Computed values

Sr4FeV2O10 (I4/mmm) by PBE+U → E_form -2.8 eV per atom
Co2NiZn7O10 (P3m1) by PBE+U → E_form -1.6 eV per atom
AuAgO8Br2 (R3m) by LDA → E_form 0.3 eV per atom
Mo3Ge2Si4 (Fmm2) by MACE-MPA-0 (machine-learned potential) → E_form -0.4 eV per atom